First-principles data

Crystal & System & Method & Remark & Isotropic hyperfine coupling constant of ¹⁷⁷Hf [MHz] & Dipolar ¹⁷⁷Hf hyperfine coupling constant T (A∥ = a$_{iso}$ + 2T) [MHz] \\
\hline
monoclinic HfO$_2$ & (Cu$_\text{i}$ + Ca$_\text{Hf}$) complex, charge +2, spin 1/2, about C1 symmetry, nucleus: Hf with 7 O at 2.04 to 2.23 Å, 2.1 Å from the atom with the most spin & DD-PBE0 on HSE06 geometries & the isotropic part lacks core polarization & -13.9 & -0.58 \\